Formula & Space group & Case & Method & Result \\
\hline
Li2Cr2O7 & P-1 & - & r2SCAN+rVV10 & ρ 3.10 g/cc; energy above the convex hull of competing phases 12 meV/atom; crystal binding energy relative to isolated atoms 4.78 eV/atom \\
LaRh & P6₃/mmc & (0001) slab & r2SCAN & vacuum work function 2.92 eV \\
Hf₃GeB₄ & P6̄m2 & (101̄2) slab & r2SCAN & surface energy σ 2.59 J/m^2 \\
Zr₂Ni₇ & C2/m & - & r2SCAN & ρ 8.67 g/cc; energy above the convex hull of competing phases -6 meV/atom; crystal binding energy relative to isolated atoms 5.29 eV/atom; electronic density of states at the Fermi level N(EF) 0.79 per eV per atom \\
ThGe & P63/mmc & - & r2SCAN & elastic shear modulus 38 GPa; elastic modulus 98 GPa \\
NaGa(PO₄)F & C2/c & - & r2SCAN & ρ 3.95 g/cc; energy above the convex hull of competing phases -7 meV/atom; crystal binding energy relative to isolated atoms 4.95 eV/atom \\
Ac3BiS3 & P213 & - & r2SCAN+rVV10 & E_f -2.11 eV/atom \\
LiBeSnPN₄ & I4̄ & - & r2SCAN & cell volume per atom 10.0 Å³ per atom \\